DFT results

According to r2SCAN meta-GGA, SrAgP [P6_3/mmc, hexagonal] has a largest phonon frequency in the Brillouin zone of 308 cm^-1, a frequency of the highest longitudinal optical (LO) mode at the Γ point of 275 cm^-1, a ⟨ωph⟩ of 143 cm^-1, a TD derived from the average phonon frequency of 274 K, a width of the largest phonon bandgap of 14 cm^-1 and a zero-point energy of 26.5 meV/atom. At the r2SCAN+rVV10 level, SnTeSe [C2/m, monoclinic] (remark: may be too low, without LO-TO splitting) shows a largest phonon frequency in the Brillouin zone of 226 cm^-1. At the r2SCAN+rVV10 level, MgAl2Se2S2 [R-3m, rhombohedral] shows a largest phonon frequency in the Brillouin zone of 584 cm^-1, a ⟨ωph⟩ of 238 cm^-1, a TD derived from the average phonon frequency of 456 K, a width of the largest phonon bandgap of 112 cm^-1, a zero-point energy of 44.2 meV/atom and an isochoric specific heat capacity (298 K) of 0.511 J/g·K. According to r2SCAN meta-GGA, K2Zr(BO3)2 [R-3m, rhombohedral] has a largest phonon frequency in the Brillouin zone of 1397 cm^-1, a frequency of the highest longitudinal optical (LO) mode at the Γ point of 1396 cm^-1, a ⟨ωph⟩ of 467 cm^-1, a TD derived from the average phonon frequency of 895 K, a width of the largest phonon bandgap of 224 cm^-1 and a zero-point energy of 86.8 meV/atom. At the r2SCAN meta-GGA level, TiFeAl2 [F-43m, cubic] (remark: may be too low, without LO-TO splitting) shows a largest phonon frequency in the Brillouin zone of 420 cm^-1. At the r2SCAN+rVV10 level, K8TiAs4 [Fd-3m, cubic] shows a largest phonon frequency in the Brillouin zone of 276 cm^-1, a frequency of the highest longitudinal optical (LO) mode at the Γ point of 276 cm^-1, a ⟨ωph⟩ of 120 cm^-1, a TD derived from the average phonon frequency of 230 K, a width of the largest phonon bandgap of 69 cm^-1 and a zero-point energy of 22.3 meV/atom. At the r2SCAN+rVV10 level, SiAsSe3 [R-3, rhombohedral] shows a largest phonon frequency in the Brillouin zone of 546 cm^-1, a ⟨ωph⟩ of 182 cm^-1, a TD derived from the average phonon frequency of 349 K, a width of the largest phonon bandgap of 124 cm^-1, a zero-point energy of 33.9 meV/atom and an isochoric specific heat capacity (298 K) of 0.336 J/g·K. According to r2SCAN+rVV10, Sr6N2Te3 [I4/mmm] has a largest phonon frequency in the Brillouin zone of 475 cm^-1, a frequency of the highest longitudinal optical (LO) mode at the Γ point of 473 cm^-1, a ⟨ωph⟩ of 152 cm^-1, a TD derived from the average phonon frequency of 291 K, a width of the largest phonon bandgap of 61 cm^-1 and a zero-point energy of 28.2 meV/atom. According to r2SCAN+rVV10, RbHf2Br9 [P2/c, monoclinic] has a largest phonon frequency in the Brillouin zone of 251 cm^-1, a frequency of the highest longitudinal optical (LO) mode at the Γ point of 251 cm^-1, a ⟨ωph⟩ of 107 cm^-1, a TD derived from the average phonon frequency of 205 K, a width of the largest phonon bandgap of 23 cm^-1 and a zero-point energy of 19.9 meV/atom. According to r2SCAN meta-GGA, Ca5In2P6 [Pbam, orthorhombic] has a largest phonon frequency in the Brillouin zone of 401 cm^-1, a ⟨ωph⟩ of 193 cm^-1, a TD derived from the average phonon frequency of 370 K, a width of the largest phonon bandgap of 52 cm^-1, a zero-point energy of 35.9 meV/atom and an isochoric specific heat capacity (298 K) of 0.485 J/g·K. At the r2SCAN meta-GGA level, bcc W shows a largest phonon frequency in the Brillouin zone of 224 cm^-1, a ⟨ωph⟩ of 163 cm^-1, a TD derived from the average phonon frequency of 313 K, a width of the largest phonon bandgap of 0 cm^-1, a zero-point energy of 30.3 meV/atom and an isochoric specific heat capacity (298 K) of 0.129 J/g·K. Experiment gives it a Debye temperature of 315 K (bcc, calorimetric). According to r2SCAN+U, V3OF5 [C2/m] (remark: may be too low, without LO-TO splitting) has a largest phonon frequency in the Brillouin zone of 532 cm^-1.